Calculated properties

According to r2SCAN meta-GGA, Cl diffusion along the Σ11 (113)[1-10] symmetric tilt grain boundary in fcc Ag (remark: this method missed its lab check) has an energy of the substitutional Cl above the most stable state of Cl there of 0.00 eV, an energy of the pair of substitutional Cl and a vacancy on Ag sites above the most stable state of Cl there of 0.29 eV and an energy of the Cl interstitial or interstitialcy above the most stable state of Cl there of 1.29 eV.